DFT results

When missing O atom with 2 H atoms added, near the boundary of amorphous Al₂O₃ on amorphous In₃GaZn₂O₈ (depth in a-In₃GaZn₂O₈ = 6.7 Å, relative to interface 2) is calculated with HISS (remark: one site in one model; the glass itself may hold the carrier; the passivant doesn't stay bonded at the defect; the defect moves or rebonds away from this site; an unsure charge correction; the same calculation in HSE06 missed its lab check), the transition level above valence band of amorphous In3GaZn2O8 (+4/+2) is 2.93 eV.
When the mean line of the regular Zn atoms inside the amorphous InGa3Zn2O8 in a stack of a-HfO₂/a-InGa₃Zn₂O₈ stack is calculated with PBEsol ΔSCF on HSE06 geometries (remark: one small model of the interface), the core-level Zn 2p3/2 binding energy (from the valence band maximum of amorphous InGa3Zn2O8, calibrated to one measured line) is 1019.91 eV.
When the reaction Ru(PhEt)(Et-chd) → Ru(PhEt)* + Et-chd* (Ru(PhEt)(Et-chd) = (1-ethyl-1,4-cyclohexadiene)(ethylbenzene)ruthenium) at a full inhibitor layer of ethanol (bound by EtOH → C2H5O* + ½ H2; 6.7 per nm²), less one molecule per cell, on clean (100) surface of TiN (1.78 nm² of surface per supercell) is calculated with r²SCAN+rVV10 (remark: not checked against measurements; from a constrained structure, not a true saddle; its electronic state is in doubt), the transition-state energy (relative to the separated reactants) is 4.40 eV, the activation barrier (from the adsorbed state) is 5.17 eV and the shift of the transition-state energy by the inhibitor (inhibited less uninhibited surface, each at its best site) is 4.29 eV.
We ran RPBE on PBEsol geometries on Cu on W's site at the 1/2⟨111⟩ screw dislocation in W (Im-3m) (Burgers vector 1/2⟨111⟩, line along ⟨111⟩, one defect per 8.2 Å of line) (remark: the same calculation in r2SCAN missed its lab check) and found that its binding energy to the dislocation (positive if they attract) is 0.85 eV.
We ran RPBE//rev-vdW-DF2 on SiHI₃* → SiHI₂* + I* on the Si-terminated NbSi₂(101̄2) surface (remark: an adsorbate has partly split; the barrier may be too low, as DFT didn't follow the whole path) and found that its activation barrier from the adsorbed reactant is 0.12 eV.
We ran HSE06 on r²SCAN+rVV10 geometries on o-Hf₀.₅Zr₀.₅O₂ (Pca2₁, polar) (biaxially strained (-3%) (001) film, single Hf₁₆Zr₁₆O₆₄ SQS, coherent polarization reversal by exchange of the polar and nonpolar spacer layers) (remark: not checked against measurements) and found that its switching barrier is 61.7 meV per formula unit.
When an In atom (bonded to 4 O; to 5 O without the defect; 2.65 Å from the defect) at an O vacancy holding one H (charge +1; as H on metal; the missing O was bonded to 2 In, 1 Ga and 1 Zn; nearest metals Zn at 2.1 Å, Ga at 2.2 Å, In at 2.6 Å, In at 2.7 Å and Ga at 3.3 Å) in low-density amorphous structure of InGaZnO₄ at 4.75 grams per cubic centimetre is calculated with LAK on r²SCAN geometries (remark: such values missed their lab check, which had only other elements; a learned potential made the glass), the quadrupole coupling C_Q of ¹¹⁵In is 397 MHz.
When Si-Si bond breaking in SiH₂(OH)-Si(GeH₃)₃ (cluster model of SiGe, etchant: HF, solvent: water) (associative attack at 1 molar etchant, with 3 more water molecules included explicitly) is calculated with LC-ωPBE-D3(BJ)/SMD//B3LYP-D4 (remark: this method missed its lab check), the Gibbs energy of the reactant complex relative to the separated reactants (25 °C) is 20.3 kJ/mol, the Gibbs energy of the first transition state relative to the separated reactants (Si-F forms and 2 H transfers, 25 °C) is 55.9 kJ/mol, the Gibbs energy of the first intermediate relative to the separated reactants (adduct, 25 °C) is 53.3 kJ/mol, the Gibbs energy of the second transition state relative to the separated reactants (Si-Si breaks, 25 °C) is 85.9 kJ/mol, the Gibbs energy of the second intermediate relative to the separated reactants (with the bond broken and a new group on the center, 25 °C) is 78.4 kJ/mol and the Gibbs energy of the third transition state relative to the separated reactants (2 H transfers, 25 °C) is 73.2 kJ/mol.
When the first transition state in the aqueous cleavage of the Si-O bond of Si(OSiH3)3-OH (a cluster model of SiO2) by NH2OH (by its O) (3 further explicit waters, etchant at 1 mol/L, associative path; at this point: Si-O forms) is calculated with ωB97M-V/SMD//B3LYP-D4, the Si-O Wiberg bond order (bond to the leaving group) is 0.80, the intrinsic atomic orbital charge on the central Si is 1.89 e, the intrinsic atomic orbital charge on the leaving O is -0.91 e and the Si-O Wiberg bond order (forming bond) is 0.16.
When the coincidence interface of Rh(111) with Al-terminated α-Al2O3(0001) (coincidence-site match of 3:1 surface cells, θ = 30°, Al₂O₃ strain -2.2%, -2.2%) is calculated with DFT-r2SCAN (remark: not checked against measurements; an idealized interface), the work of cleaving inside the Rh, leaving its interfacial layer attached is 4.58 J/m².
We ran r²SCAN on r²SCAN+rVV10 geometries on one triplet O2 molecule in organosilicate glass (SiCOH) with one methyl group to three Si (modelled as Si30C10O55H30) (at one cell's bottleneck, centred 1.66 Å from the nearest atom of the undisturbed glass, closest contact O to H 2.32 Å) (remark: not checked against measurements; the glass is a bond-switching model; the search can miss sites where the gas takes an electron or reacts; what the saddle joins is unconfirmed; the top is approximate, as no saddle converged) and found that its barrier to permeation (highest point of the easiest path through the glass, relative to the free gas) is 0.47 eV and its barrier to diffusion (highest point of the easiest path through the glass, relative to the lowest site) is 0.55 eV.
When a Ga atom (bonded to 4 N at 1.95 to 1.97 Å; 3.7 Å from the defect's centre; 1.6 Å into the GaN from the interface at the N face (000-1) of GaN) at interstitial H (charge +1; 2.3 Å into the GaN from the interface at the N face (000-1) of GaN) in a stack of Al₂O₃ layer on the (0001) surface of GaN is calculated with DFT-HSE06 (remark: one small model of the interface; the glass has partly ordered), the intrinsic-atomic-orbital (IAO) charge of Ga (ground state) is 0.86 e.
We ran optB88-vdW//rev-vdW-DF2 on the reaction Al(N(CH3)2)(C2H5)2* → Al(N(CH3)2)(C2H5)* + C2H5* on Al-terminated Al3Ti(110) (remark: this method puts whole depositions too far uphill) and found that its reaction energy (each species adsorbed separately) is -0.15 eV.
We ran HSE06 on r²SCAN geometries on a Zn atom (neighbours O at 1.90, 1.92 and 1.95 Å; H at 1.78 Å; nearest metal Zn at 2.76 Å; 1.78 Å from the defect) at interstitial H (charge 0; as H on metal; nearest metals Zn at 1.7 Å, Zn at 1.8 Å, In at 2.8 Å, Zn at 2.9 Å and Zn at 3.3 Å) in amorphous indium-zinc oxide (1:2 In:Zn) (remark: a learned potential made the glass; the structure isn't a minimum in HSE06; the isotropic part lacks core polarization; this form is never the stable one in HSE06) and found that its isotropic ⁶⁷Zn hyperfine coupling is -33.7 MHz, its principal ⁶⁷Zn hyperfine value (smallest in size) is -21.4 MHz, its principal ⁶⁷Zn hyperfine value (middle in size) is -35.3 MHz and its principal ⁶⁷Zn hyperfine value (largest in size) is -44.6 MHz.
We ran rev-vdW-DF2 on an adsorbed molybdenum cluster of 6 atoms on clean monoclinic HfO₂(1̄11) (most stable structure located, not reacted with the substrate) (remark: the same calculation in r2SCAN+rVV10 missed its lab check) and found that its energy per atom relative to the bulk metal is 2.17 eV, its binding energy per atom against free atoms (positive if bound) is 4.59 eV, its energy to split into adsorbed clusters of 4 and 2 atoms is 3.42 eV and its energy to split into adsorbed clusters of 3 and 3 atoms is 3.85 eV.
We ran r²SCAN+rVV10 on a neutral O atom on C's site in SiC (4H polytype, (0001̄) face, H-covered) (simulation box cross-sectional area: 0.98 nm2) (remark: includes a rearrangement of the surface) and found that its Hirshfeld charge of the O atom (in the top atomic layer) is -0.22 e, its Hirshfeld charge of the O atom (in the third atomic layer) is -0.19 e and its Hirshfeld charge of the O atom (in the fifth atomic layer) is -0.21 e.
We ran harmonic transition-state theory on r²SCAN+rVV10//rev-vdW-DF2 on the surface reaction cyclo[CH₂CH₂CH₂CH₂CH₂CH](ads) → cyclo[CH₂CH₂CH₂CH₂CHCH](ads) + H(ads) on Mo(110) (remark: the same calculation in rev-vdW-DF2 missed its lab check on barriers) and found that its log10 of the forward rate constant in s⁻¹ (200 °C) is 12.3, its log10 of the forward rate constant in s⁻¹ (300 °C) is 12.3, its log10 of the forward rate constant in s⁻¹ (400 °C) is 12.4 and its log10 of the backward rate constant in s⁻¹ (300 °C, per site at unit coverages) is 3.7.
When the point defect Co(B) in cubic boron arsenide (F4̄3m, no. 216) is calculated with DD-RSH-CAM, the distance from the Co atom to its nearest neighbour, As (charge 0) is 2.26 Å, the displacement of the Co atom from the lattice site (charge 0) is 0.00 Å, the distance from the Co atom to its nearest neighbour, As (charge -1) is 2.25 Å and the displacement of the Co atom from the lattice site (charge -1) is 0.01 Å.
We ran HISS on an O vacancy near the interface of amorphous HfO2 on amorphous In3GaZn2O8 (2.5 Å into the amorphous In3GaZn2O8 from interface 1, at a site bonded to 3 In + 1 Zn) (remark: one site in one model; a lower structure may be missing; the same calculation in HSE06 missed its lab check) and found that its effective correlation energy U (charge +1) is -0.28 eV.
When a short-circuited TiN(111)/Al₀.₆₇Sc₀.₃₃N(0001)/TiN(111) capacitor with a wurtzite film and Ti-terminated electrodes (8 cation planes thick, ordered alloy with zigzag chains of the rarer cation, rock-salt TiN strained to fit the film, single domain, with 1/3 N added for each outermost cation at its top interface, polarized away from the top interface) is calculated with RPBE on r²SCAN+rVV10 geometries (remark: not checked against measurements; the electrode is strained by up to 5.6%; an interface reacted; includes any change in the interface's reconstruction), the energy change from the stoichiometric interface (relative to N2 at 0 K, uncorrected) is -0.35 eV per N added.
We ran r²SCAN+rVV10 with PBEsol's Born charges and ε∞ on rutile TiO2 with 1 Zr for Ti in 8 formula units ((101) film clamped to the lattice of SnO2, space group P1, the ideal rutile cell's axes, single domain at 0 K and fixed strain) (remark: this method missed its lab check; for one orientation of the dopants; the cell is polar, so this may be a frozen ferroelectric's response; undoped rutile TiO2 comes out much too soft) and found that its mean static permittivity is 148, its static permittivity normal to the film is 147, its static permittivity along a is 106, its static permittivity along b is 152 and its static permittivity along c is 187.
We ran PBEsol on r²SCAN+rVV10 geometries on In-substituted anatase TiO₂ with 2 In on the Ti sublattice and 1 vacancy on the O sublattice per 16 f.u. (lowest-energy configuration found, zero stress, space group Pm, axes of the ideal anatase cell with a ≤ b) (remark: this method missed its lab check) and found that its optical permittivity along a is 6.01, its optical permittivity along b is 6.39 and its optical permittivity along c is 5.84.
We ran DFT-r2SCAN on an O atom (bonded to 4 In; 3.99 Å from the defect) at interstitial H (charge -1; as H on metal; nearest metals In at 1.9 Å, In at 2.3 Å, In at 2.9 Å, Ga at 3.1 Å and Ga at 3.4 Å) in non-crystalline In–Ga–Zn oxide with [In]:[Ga]:[Zn] = 10:1:1 (remark: not checked against measurements; a learned potential made the glass; usually not the lowest form at this charge; without the cell's charged background, about 0.2 eV higher per unit of positive charge; with the core hole its sign may differ) and found that its initial-state O 1s binding-energy shift (relative to its element's mean in the defect-free film) is 0.23 eV and its initial-state O 1s binding-energy shift (relative to the same atom without the defect) is 0.17 eV.
We ran DFT-PBEsol on the (22-43)[1-100] symmetric tilt grain boundary in hcp Ru (remark: the same calculation in r2SCAN missed its lab check) and found that its grain boundary energy is 2.248 J/m².
We ran r²SCAN-D4//ωB97X-D3(BJ) on the gas-phase dissociative electron attachment e⁻ + MgCl(OSiMe3) → MgCl⁻ + OSiMe3 (remark: not checked against measurements) and found that its thermochemical threshold energy at 0 K is 3.30 eV.
We ran CCSD(T)//ωB97X-D3(BJ) on the gas-phase dissociative electron attachment e⁻ + ZrF2(NMe2) → ZrF(NMe2)⁻ + F (remark: not checked against measurements) and found that its thermochemical threshold energy at 0 K is 6.22 eV.
We ran harmonic transition-state theory on RPBE//rev-vdW-DF2 on the reaction Ni(CH2CCH2)* → Ni* + CH2CCH2* on Ni-terminated δ-Ni2Si(100) (axes b < a < c) and found that its log10 of the forward rate constant in s⁻¹ (200 °C) is 8.8, its log10 of the forward rate constant in s⁻¹ (300 °C) is 9.5, its log10 of the forward rate constant in s⁻¹ (400 °C) is 10.0 and its log10 of the backward rate constant in s⁻¹ (300 °C, per site at unit coverages) is 9.7.
When the point defect Clᵢ in ruthenium aluminide (Pm3̄m, no. 221) (in 1 bar HCl + 1 bar H₂, provided no compound precipitates) is calculated with PBEsol on rescaled r²SCAN geometries (remark: not checked against measurements), the log10 of the solubility in Cl atoms per host atom (100 °C) is -78.0, the log10 of the solubility in Cl atoms per host atom (400 °C) is -45.6 and the log10 of the solubility in Cl atoms per host atom (800 °C) is -30.5.
When the point defect La(Y) in YAl₃N₄ (Cm, no. 8) (alloy with ordered site occupancies) is calculated with DFT-HSE06, the highest stable charge is 1 e and the lowest stable charge is 0.00 e.
We ran transition-state theory with Eckart tunneling on PW6B95-D3(BJ)//ωB97X-D3(BJ) on the gas-phase reaction HCl + Si(CH3)(OSiH3)3 → CH4 + SiCl(OSiH3)3 (second reactant: a molecular model of a methyl; surface modeled: a low-k organosilicate) (remark: not checked against measurements) and found that its log10 of the rate constant in cm³ molecule⁻¹ s⁻¹ (100 °C, high-pressure limit) is -35.5, its log10 of the rate constant in cm³ molecule⁻¹ s⁻¹ (200 °C, high-pressure limit) is -30.9, its log10 of the rate constant in cm³ molecule⁻¹ s⁻¹ (300 °C, high-pressure limit) is -27.8 and its log10 of the rate constant in cm³ molecule⁻¹ s⁻¹ (400 °C, high-pressure limit) is -25.6.
When the point defect Cu(Nb) in niobium nitride (P6̄m2, no. 187) is calculated with PBEsol on r²SCAN geometries (remark: not checked against measurements), the solution energy (against bulk Cu and bulk Nb) is 3.99 eV.
We ran DFT-r2SCAN on an O atom (bonded to 4 Ga at 1.94 to 2.04 Å) in amorphous Ga₂O₃ (a-Ga₂O₃) (non-defective cell, melt-quench realization 4) (remark: such values missed their lab check; a learned potential made the glass) and found that its quadrupole coupling C_Q of ¹⁷O is 2.41 MHz and its field-gradient asymmetry η is 0.80.